Calculated properties

1. diamond cubic Si in Fd-3m, Au on Si's site next to interstitial vanadium (V, which isn't a vacancy), in its lowest form at each charge: DD-r2SCAN minimum principal component of the elastic dipole tensor, charge state -1, Fermi level at the valence band maximum (positive for expansion) 3.0 eV, middle eigenvalue of the elastic dipole tensor, charge state -1, E_F at the valence band maximum (positive for lattice expansion) 3.0 eV, highest elastic dipole principal value for the defect with charge -1, Fermi level at the top of the valence band (expansion positive) 10.2 eV
2. ZrO2/SiO2 on Si(001), O atom (bonded to 2 Si at 1.61 to 1.70 Å with an angle of 160°; 1.7 Å from the defect's centre; at the Si/SiO2 interface at the channel's lower face) at a Si dangling bond (backed by two Si and one O) (charge -1; 0.1 Å into the Si from the Si/SiO2 interface at the channel's lower face) in a stack: HSE06 ΔSCF (remark: atoms' shifts narrowly missed their lab check; one small model of the interface) O 1s XPS chemical shift from the mean line inside the amorphous SiO2 on the top face of the channel in the defect-free stack -2.25 eV
3. ZrO2:La,Sc (P21/c monoclinic), La on 6.25% and Sc on 6.25% of cation sites, compensating vacancies on 3.12% of O sites, fully relaxed Zr28La2Sc2O62 supercell, one special quasi-random structure: r2SCAN+rVV10 volumetric mass density 5.727 g/cm^3, effective frequency of the polar lattice vibrations 328 cm-1
4. amorphous In-Ga oxide (In:Ga = 1:2), In atom (bonded to 6 O; 3.59 Å from the defect) at an O vacancy holding one H (charge +1; as H on metal; the missing O was bonded to 1 In and 2 Ga; nearest metals Ga at 1.8 Å, Ga at 1.9 Å, In at 2.1 Å, Ga at 3.0 Å and Ga at 3.3 Å): LAK on r2SCAN geometries (remark: such values missed their lab check, which had only other elements; a learned potential made the glass) C_Q (e²qQ/h) of ¹¹⁵In -219 MHz
5. LaAlO3 glass, one H2O molecule, at rest in the lowest-energy site of one cell, centered 2.4 Å from the nearest atom of the pristine glass, shortest contact H–O 1.48 Å: r2SCAN+rVV10 (remark: a learned potential made the glass; for the intact gas, which may also react with the glass) harmonic wavenumber ν̃ of the highest-frequency guest mode in a rigid glass matrix 3050 cm-1, 2nd largest harmonic wavenumber of the guest species with the host immobilized 2300 cm-1, harmonic wavenumber ν̃ of the 3rd highest guest mode in a rigid glass matrix 1550 cm-1, ω_harm of the guest (4th highest mode, fixed host) 1090 cm-1, ω_harm of the guest (5th highest mode, fixed host) 980 cm-1, ω_harm of the guest (6th highest mode, fixed host) 960 cm-1
6. hydroxyl-covered (0001) face of alpha-Al2O3 bearing 15.3 bridged OH groups per square nanometre, O atom (in C4H10AlO; bonded to C and Al; accepting an H bond from O) of the adsorbed product of the step O-AlEt2* + H2O2 → O-AlEt(OEt)* + H2O (earlier: AlEt3 monomer binds at O-H and loses Et as C2H6), adsorbate coverage of 0.73 per nm²: r2SCAN ΔSCF on r2SCAN+rVV10 geometries (remark: not checked against measurements; the product may have lower forms) O 1s XPS chemical shift vs. O bonded to both H and O in the free H2O2 molecule -5.65 eV, initial-state O 1s core-level shift vs. O bonded to H and O in gas-phase H2O2 -3.54 eV, final-state screening contribution to the O 1s XPS shift with respect to O bonded to H and O in gas-phase H2O2 -2.11 eV
7. the gas-phase protolysis InF3 + PH3 → In(PH2)F2 + HF: CCSD(T)//ωB97X-D3(BJ) (remark: the same calculation in ωB97M-V missed its lab check on activation energies; its basis overbinds saddles with such heavy atoms, so the barrier is probably too low) H(TS) − H(separated reactants) at 298 K on the singlet (S = 0) surface 10.2 kJ mol⁻¹
8. a-InGaZnO (In:Ga:Zn = 5:1:6), O atom (bonded to 1 Ga and 2 Zn; 3.53 Å from the defect) at interstitial H (charge -1; as a hydroxyl; nearest metals Zn at 2.3 Å, In at 2.5 Å, Ga at 2.8 Å, In at 3.0 Å and Zn at 3.2 Å): r2SCAN (remark: such values missed their lab check; a learned potential made the glass; it may ionize in a larger cell; metals trap two of the electrons, and in HSE06 such forms are almost never as stable as charge +1; includes a lasting rearrangement of the glass) ¹⁷O QCC (C_Q) -2.29 MHz, electric field gradient asymmetry parameter 0.65
9. SiH3 adsorbed on Ni/Si-terminated NiSi(111) precovered with 2.6 PF3 per nm², 1.16 nm² cell: rev-vdW-DF2 (remark: this method missed its lab check on clean surfaces) formation energy relative to SiH4(g) and H2(g) -0.90 eV, coverage-induced change in adsorption energy from the clean surface (positive if weaker) -0.03 eV
10. monoclinic HfO2 in P21/c, monoclinic, Sc–Sn defect pair (Sc_Hf–Sn_Hf), charge 0, spin 1/2, about C1 symmetry, nucleus: Sc with 7 O at 2.05 to 2.34 Å, part of the defect, 2.19 Å from the atom with the most spin: HSE06 (remark: not checked against measurements) nuclear quadrupole coupling constant of ⁴⁵Sc -16.8 MHz, asymmetry parameter η 0.11
11. non-crystalline SiOₓ of composition x = 1.5 (Si44O66 cell), one He atom, lowest-energy solute site in one amorphous cell, centred 3.04 Å from the nearest atom of the solute-free host, minimum solute–host separation r(He–O) = 3.04 Å: rev-vdW-DF2 on r2SCAN+rVV10 geometries (remark: not checked against measurements; the glass is a bond-switching model) dissolution energy (referenced to the free gas, negative if favorable) -0.06 eV
12. θ-TaN(0001), with a full layer of NH in the places of the next N, band of the N-H stretch of NH bonded to three Ta (12 modes per cell), in-plane cell area of 0.9 nm²: r2SCAN+rVV10 (remark: such values missed their lab check in r2SCAN+rVV10; an idealized termination) position of the band's lowest-lying mode in the harmonic approximation 3503 cm-1, highest harmonic frequency in the band 3508 cm-1
13. reaction H2* → 2 H* on Si-terminated IrSi(011) (axes b < a < c) precovered with 15.3 Si per nm², in-plane cell area 1.57 nm²: harmonic transition-state theory on r2SCAN+rVV10//rev-vdW-DF2 (remark: the same calculation in rev-vdW-DF2 missed its lab check on clean surfaces' barriers; a stray imaginary mode, so a lower structure may lie near; the layer is metastable) lg(k_fwd/s⁻¹) at 200 °C 3.6, lg(k_fwd/s⁻¹) at 300 °C 4.6, lg(k_fwd/s⁻¹) at 400 °C 5.2
14. AuAl2 in Fm-3m, cubic, Sn diffusion by exchange with a vacancy, on the Al sublattice, in a pair with one Al vacancy: RPBE on r2SCAN geometries (remark: the same calculation in r2SCAN missed its lab check) activation energy of diffusion at a fixed vacancy concentration 0.53 eV
15. amorphous InGaZnO4 (cooled at 3 K/ps), Zn atom (bonded to 3 O; to 4 O without the defect; 1.64 Å from the defect) at an O vacancy (charge 0; the missing O was bonded to 1 In, 1 Ga and 1 Zn; nearest metals Ga at 1.6 Å, Zn at 1.6 Å, In at 1.9 Å, Ga at 3.5 Å and Ga at 3.6 Å): LAK on r2SCAN geometries (remark: such values missed their lab check; a learned potential made the glass) ⁶⁷Zn quadrupole coupling C_Q (eQV_zz/h) -10.6 MHz
16. gas-phase dissociation Pt(CO)3(py)⁻ (in loosely held pieces) → Pt(CO)2(py)⁻ (as loosely held pieces) + CO, py: pyridine: ωB97M-V//ωB97X-D3(BJ) (remark: not checked against measurements) dissociation energy (T = 0 K) 1.16 eV
17. polar orthorhombic (Pca21) Hf0.5Zr0.5O2 with Sc on 12.5% of the cation sites and Mo on 6.25% of the cation sites, fully relaxed Hf13Zr13Sc4Mo2O64 supercell, one special quasi-random structure: PBEsol (remark: not checked against measurements) lattice parameter a 5.244 Å, lattice parameter b 5.019 Å, c-axis length 5.046 Å
18. diamond (C), native C interstitial (C_i), total spin moment of 1 μB in the -1 charge state and 0 μB in the -2 charge state, with a metastable structure in the -1 charge state: r2SCAN (remark: one charge would lose its carrier to a band) mass-weighted displacement ΔQ between charge states -1 and -2 0.29 amu^½ Å, peak atomic displacement for the -1/-2 charge-state pair 0.04 Å
19. clean Rh(111), band of the up-and-down vibration of H bonded to three Rh (one mode per cell) at the reacting site before the step C5H5* + H* → CpH (earlier: CpH dissociates at a bond to H), in-plane cell area of 1.0 nm²: PBEsol (remark: such values missed their lab check in r2SCAN+rVV10) harmonic vibrational frequency 1126 cm-1
20. the aqueous cleavage of the Si-N bond of Si(NH2)(OH)2-NHSiH3 (a cluster model of silicon nitride) by HF with HCl, 3 further explicit waters, etchant at 1 mol/L, its parts already together, associative path: ωB97M-V/SMD//B3LYP-D4 (remark: this method missed its lab check; probably overstates the barrier, as another protonated group would leave first; rough, as its top isn't a saddle; ωB97M-V's Si-N barriers are far below those from measured etch rates) free energy of activation ΔG_act (25 °C, max. rise from reactants or any prior minimum) 24.7 kJ mol⁻¹, log10 k (Eyring, per bond, k in s⁻¹, 25 °C, 1 M preassociated etchant) 8.5
21. dissociation step *Ru(C2H5)Cl(CO)3 → *RuCl(CO)3 + *C2H5 on the (110) facet of RuAl terminated by both Al and Ru: rev-vdW-DF2 breaking Ru-C bond distance at the TS 3.14 Å, transition-state imaginary-mode wavenumber with immobile slab atoms, sign dropped 122 cm-1, net Bader charge of the adsorbate at the transition state -2.49 e, zero-point energy contribution to the forward activation barrier -0.06 eV
22. amorphous SiO2 slab bearing 4.1 OH per square nanometer of surface, band of the bend of OH bonded to Si (the higher in wavenumber of 2 such; one mode per cell) at the reacting site before the step O-H* + HfCl4 → O-HfCl3* + HCl, in-plane cell area of 1.5 nm²: PBEsol (remark: not checked against measurements; one small patch, and a learned potential made the glass) infrared intensity I_⊥ (per cell, field perpendicular to the surface plane) 21 km/mol
23. amorphous indium zinc oxide with an atomic In:Zn ratio of 1:2, O atom (bonded to 2 In and 2 Zn at 1.92 to 2.18 Å), defect-free quenched configuration #6: HSE06 on r2SCAN geometries (remark: such values missed their lab check; a learned potential made the glass; the sign means little, as η is near 1) ¹⁷O QCC (C_Q) -1.34 MHz
24. subsurface interstitial B under the Mo(111) surface, 1.9 B atoms/nm², most stable site 2.15 to 4.3 Å deep: rev-vdW-DF2 lowest of the three vibrational frequencies of B (host atoms fixed) 559 cm-1, B vibrational frequency (second highest of three modes, frozen lattice) 563 cm-1, largest of the three boron vibration frequencies in the rigid-lattice approximation 909 cm-1